Calculated properties

According to r²SCAN+rVV10, the reaction B-N + HF → B-F + H-N of one molecule with one B-N bond in amorphous SiBCN containing 8 atomic percent hydrogen (modeled as Si₂₈B₂₄N₅₄C₈H₁₀) (precursor complex for attack at the B of one BN3 unit, on a typical 1.43 Å bond whose leaving N is shared by 3 B at 111° and 123° to it) (remark: the glass is a bond-switching model) has a QTAIM charge of the attacked B center of 2.26 e, an atoms-in-molecules (AIM) net charge of the leaving nitrogen of -2.26 e, a Bader effective charge of the F atom originating from the molecule of -0.81 e and a net Bader charge on the transferring H of 0.71 e.